Simulation summary

| compound | space group | theory | remark | mixing enthalpy with respect to R3 Pt3Cu4 and R3 Co3Cu4 [meV/atom] |
|---|---|---|---|---|
| CoPt2Cu4 | P1 | optB88-vdW | doubtful: it includes the strain energy of another functional's geometry | -13.29 |